DFT results

gaseous BFCl, name: chlorofluoroboron by ωB97X-D3(BJ) → B–F separation 1.307 Å, B–Cl separation 1.742 Å, angle subtended at B by Cl and F 122 °
CH2NH2 adspecies on the Si termination of TaSi2(10-12) by RPBE//rev-vdW-DF2 (remark: the same calculation in rev-vdW-DF2 missed its lab check) → E_form (ref. CH4(g), NH3(g), H2(g)) 0.95 eV
hexagonal Laves phase Be2Re by RPBE (remark: not checked against measurements) → electron-phonon coupling strength λ 0.478, electron–phonon transport coupling parameter λtr for current along a 0.474, transport electron-phonon coupling constant λtr along c 0.482, ω_log 23.8 meV
gaseous SnO(OH), name: hydroxooxotin by ωB97X-D3(BJ) → center-to-ligand d_min(Sn–O) 1.969 Å, longest centre–ligand distance r_max(Sn–O) 2.003 Å, O–Sn–O angle 94 °
the reaction Ta(NH)F5* → Ta(HF)NF4* on N-terminated ε-TaN(10-11) by rev-vdW-DF2 (remark: this method puts whole depositions too far uphill) → reaction energy relative to isolated adsorbed species, without coadsorbate interactions 1.81 eV
amorphous Al2O3 with 7.2 F per nm², C atom (bonded to O and Co; C-O 1.15 Å, C-Co 1.73 Å) of intact adsorbed CoCp(CO)2, coverage 0.90 per nm² by HSE06 ΔSCF on r2SCAN+rVV10 geometries (remark: not checked against measurements; one small patch, and a learned potential made the glass; the surface is metastable, as it has a lower form; a bond of the surface opens) → core-level C 1s binding-energy shift (relative to C bonded to O and Co in gaseous CoCp(CO)2) 0.68 eV
AlN(0001) with 0.75 ML OH and 0.25 ML H2O on the top-layer Al atoms, band of the O-H stretch of hydrogen-bonded OH2 bonded to Al (the highest in wavenumber of 6 such; one mode per cell), 1.0 nm² supercell by r2SCAN+rVV10 (remark: the slab has an unscreened polarization field; noisy force constants; rough for a hydrogen-bonded group) → ν_anh (Morse estimate) 3080 cm-1
dissociation of adsorbed CH2N into adsorbed CH2 and N on Mo(110) by rev-vdW-DF2 (remark: not checked against measurements) → reaction energy relative to isolated adsorbed species, without coadsorbate interactions -0.56 eV